tetragonal Fr2K5O2Br3 (I4/mmm, #139); r2SCAN+rVV10; nearest neighbours (K–O) 2.59 Å; nearest neighbours (Fr–O) 2.78 Å; nearest neighbours (K–Br) 3.41 Å
Rb2Eu2SbAs (P4mm); r2SCAN+rVV10; mean electron mass 1.20 electron masses